Simulation summary

| Crystal | Symmetry | System | Theory | Result |
|---|---|---|---|---|
| rhombohedral Co1 Ir2 Pt1 | R3m | (11-20) face, 8.1 Å film | DFT-r2SCAN | magnetic moment 0.6 μB per atom |
| MgPdAu6 | Fmmm | (110) surface, 9.3 Å film | DFT-PBEsol | surface energy 1.1 J m-2 |